Calculations on a neutral Ge interstitial in Sc2Ge2Te5 (P-3m1) (36-atom cell, from the pure elements) with rev-vdW-DF2 yield a defect formation energy of 1.09 eV.
With r2SCAN meta-GGA, we obtain for a neutral Si vacancy in Zn2SiO4 (I-42d) (28-atom cell, from the pure elements) (remark: doubtful) a defect formation energy of 14.61 eV.
Calculations on neutral interstitial Al (Al_i) in Al3PAs2 (I-4m2) (pure-element reservoirs, 30-atom supercell) with SevenNet-0 (machine-learned potential) yield a defect formation energy of 1.81 eV.
With PET-MAD-S 1.6+D3(BJ) (machine-learned potential), we obtain for a neutral Ga-on-As antisite defect (GaAs) (next to 4 Ga) in Ga2AlPAs2 (P3m1) (pure-element reservoirs, 24-atom supercell) a defect formation energy of 2.20 eV.
With r2SCAN meta-GGA, we obtain for a neutral Ga-on-In antisite in InGa2AlO6 (R3) (40-atom cell, from the pure elements) a defect formation energy of -0.59 eV.
Calculations on neutral F at an interstitial site (F_i) in Ga3As2Sb (P3m1) (pure-element reservoirs, 36-atom supercell) with PW91 (remark: doubtful: it includes the strain energy of another functional's geometry) yield a defect formation energy of -2.41 eV.
Calculations on a neutral Zn vacancy (site 2 of 3) in Cd2Zn3S3Te2 (R3m) (30-atom cell, from the pure elements) with DFT (PBEsol) yield a defect formation energy of 3.04 eV.
With DFT-LDA, we obtain for a neutral vanadium vacancy (Vac_V) in AlPb2VO6 (Amm2) (pure-element reservoirs, 40-atom supercell) a defect formation energy of 11.13 eV.
With rSCAN, we obtain for a neutral Ni-on-Co antisite defect (NiCo) in TiCoNiSi6 (P3m1) (pure-element reservoirs, 36-atom supercell) (remark: doubtful: it includes the strain energy of another functional's geometry) a defect formation energy of 0.18 eV.
With DFT-LDA, we obtain for a neutral Se vacancy (VSe) (site 2 of 4) in SnGe5Se6 (Pm) (pure-element reservoirs, 24-atom supercell) (remark: doubtful: it includes the strain energy of another functional's geometry) a defect formation energy of 2.40 eV.
Calculations on a neutral Se vacancy (VSe) (next to 1 Al and 3 Co) in LiAlCo4Se8 (F-43m) (pure-element reservoirs, 28-atom supercell) with MACE-MPA-0 (machine-learned potential) yield a defect formation energy of 2.78 eV.
With DFT (PBEsol), we obtain for a neutral Ga vacancy (site 1 of 8) in a sheet of Ga8Se5S3 (32-atom cell, from the pure elements) a defect formation energy of 2.64 eV.
With PET-OMat-S (machine-learned potential), we obtain for neutral interstitial Ni (Ni_i) in NiMoP2 (P63/mmc) (pure-element reservoirs, 32-atom supercell) a defect formation energy of 0.84 eV.
With DFT-LDA, we obtain for a neutral Li-on-Zn antisite in Li4Zn4As3P (P-43m) (24-atom cell, from the pure elements) (remark: doubtful: it includes the strain energy of another functional's geometry) a defect formation energy of -0.24 eV.
Calculations on a neutral Zn vacancy (VZn) (site 1 of 5) in CdZn5S5Se (P3m1) (pure-element reservoirs, 36-atom supercell) with DFT (PBE) yield a defect formation energy of 3.81 eV.
With PBEsol+D3(BJ), we obtain for neutral Li at an interstitial site (Li_i) in β-Si3N4 (42-atom supercell, N-rich conditions) (remark: doubtful: it includes the strain energy of another functional's geometry) a defect formation energy of 1.55 eV.
With r²SCAN+D3(BJ), we obtain for a neutral In vacancy (VIn) in InGa2AlAs4 (P-4m2) (pure-element reservoirs, 64-atom supercell) (remark: doubtful: it includes the strain energy of another functional's geometry) a defect formation energy of 3.55 eV.
With DFT (PBE), we obtain for a neutral Ti-on-P antisite in RbTiPBr2 (P-6m2) (35-atom cell, from the pure elements) a defect formation energy of 2.73 eV.
Calculations on a neutral C vacancy (VC) (site 1 of 4) in GeSi4C4Sn (P3m1) (pure-element reservoirs, 30-atom supercell) with PET-OMat-S (machine-learned potential) yield a defect formation energy of -1.12 eV.
Calculations on a neutral Mg vacancy (VMg) in Mg2CoO4 (Fd-3m) (pure-element reservoirs, 28-atom supercell) with DFT (PBE) yield a defect formation energy of 6.85 eV.
Calculations on a neutral Sn vacancy (VSn) (4-fold site) in Sn2Si4C3Ge3 (P3m1) (pure-element reservoirs, 36-atom supercell) with SCAN (remark: doubtful: it includes the strain energy of another functional's geometry) yield a defect formation energy of 4.46 eV.
Calculations on a neutral Al-on-In antisite in ScInAl2N4 (P2/m) (32-atom cell, from the pure elements) with r²SCAN+rVV10 (remark: doubtful: it includes the strain energy of another functional's geometry) yield a defect formation energy of -2.71 eV.
Calculations on a neutral Pd vacancy (VPd) (site 2 of 3) in vysotskite (PdS) (32-atom supercell, Pd-rich conditions) with DFT (PBE) yield a defect formation energy of 2.23 eV.
Calculations on a neutral Pt vacancy in PtTe (R-3m) (28-atom cell, Pt-rich) with rev-vdW-DF2 yield a defect formation energy of 1.87 eV.
Calculations on a neutral K vacancy (VK) in KLaTi2O6 (Amm2) (pure-element reservoirs, 40-atom supercell) with r²SCAN+D3(BJ)-ATM (remark: doubtful: it includes the strain energy of another functional's geometry) yield a defect formation energy of 4.88 eV.
With SevenNet-l3i5+D3(BJ) (machine-learned potential), we obtain for a neutral S-on-Sn antisite defect (SSn) in TiSnS4 (P-3m1) (-1.2% biaxial (0001) strain, 24-atom supercell, elemental reference states) a defect formation energy of 3.12 eV.
With PBE+D4, we obtain for a neutral Ga-on-Te antisite (site 1 of 4) in a sheet of Ga3Te2Se (36-atom cell, from the pure elements) (remark: doubtful: it includes the strain energy of another functional's geometry) a defect formation energy of 2.21 eV.
With PET-OMat-S (machine-learned potential), we obtain for a neutral Te vacancy (VTe) in WMoSe3Te (P3m1) (pure-element reservoirs, 24-atom supercell) (remark: doubtful: it includes the strain energy of another functional's geometry) a defect formation energy of 2.08 eV.
With PET-OMat-S (machine-learned potential), we obtain for a neutral Ga-on-Sb antisite defect (GaSb) (next to 1 Ga and 3 In) in CuPt-ordered InGaSb2 (R3m) (pure-element reservoirs, 28-atom supercell) a defect formation energy of 1.04 eV.
With PET-MAD-S 1.6 (machine-learned potential), we obtain for a neutral Bi vacancy (VBi) (8-fold site) in SrRuBi2 (C2/m) (pure-element reservoirs, 32-atom supercell) a defect formation energy of 0.88 eV.
Calculations on a neutral Ge vacancy in GeSi7 (I-42m) (32-atom cell, Ge-rich) with DFT (PBEsol) (remark: doubtful: it includes the strain energy of another functional's geometry) yield a defect formation energy of 3.48 eV.
With DFT-LDA, we obtain for a neutral Al vacancy (VAl) in ZnAl (R-3m) (50-atom supercell, Zn-rich conditions) a defect formation energy of 0.77 eV.